formula; symmetry; system; method; remark; result
TaVPt6; Cmmm; -; HSE06 hybrid DFT; -; bulk elastic modulus 268 GPa
CoMo3; C2/m; -; DFT-LDA; -; "density of states within about 0.4 eV of the Fermi energy 1.176 states/eV per atom; degree of spin polarisation around E_F -14.31 %; max. atomic spin moment m_s 0.976 Bohr magnetons"
HfAg2; P4/nmm; pressure: 2.5 GPa; r2SCAN meta-GGA; doubtful; density of states within about 0.2 eV of the Fermi energy 0.336 states/eV per atom
AgNb2B6; P6/mmm; on the lattice of MgNb2B6; vdW-DF3-opt1; -; density of states within about 0.2 eV of the Fermi energy 0.319 states/eV per atom